First-principles data

Crystal  System  Theory  Remark  C 1s binding energy (referenced to the vacuum level of the adsorbate-free surface, calibrated to one measured line) [eV]
α-cristobalite SiO2(101) with 4.9 single silanols per nm²  C atom (in C8H17FeN2; bonded to 3 H and C; C-C 1.53 Å; one of 4 alike) of the adsorbed product of the step O-H* + Fe(iPr-amd)2 → O-Fe(iPr-amd)* + HiPr-amd (iPr-amd = N,N'-diisopropylacetamidinato), coverage 0.61 per nm²  PBEsol ΔSCF on r2SCAN+rVV10 geometries  its lab check passed, but had no case like this; the product may have lower forms; less sure, as electrons probably drifted into a level that the hole pulls down  289.98
fluorinated m-HfO2(-111) at a coverage of 18.3 F atoms nm⁻²  C atom (bonded to 2 H, C and Zn; C-C 1.53 Å, C-Zn 1.96 Å) of intact adsorbed ZnEt2, adsorbed at a surface density of 0.76 × 10¹⁴ per cm²  PBEsol ΔSCF on r2SCAN+rVV10 geometries  its lab check passed, but had no case like this; the surface is metastable, as it has a lower form; a bond of the surface opens  289.72
amorphous Al2O3 with 7.2 OH groups/nm²  C atom (bonded to 3 H and C; one of 8 alike) of intact adsorbed Hf(NEt2)4, adsorbed at a surface density of 0.45 × 10¹⁴ per cm²  r2SCAN ΔSCF on r2SCAN+rVV10 geometries  its lab check passed, but had no case like this; one small patch, and a learned potential made the glass; the surface is metastable, as it has a lower form; at best metastable, as a reacted form is lower  289.09
(0001)-oriented β-Si3N4 with surface concentrations of 6.0 × 10¹⁴ NH2/cm² and 6.0 × 10¹⁴ NH/cm²  C atom (in a molecule with no bond to the surface; bonded to H, 2 C and Hf; one of 10 alike) of intact adsorbed HfCp2Cl2, adsorbed at a surface density of 0.67 × 10¹⁴ per cm²  PBEsol ΔSCF on r2SCAN+rVV10 geometries  its lab check passed, but had no case like this  289.18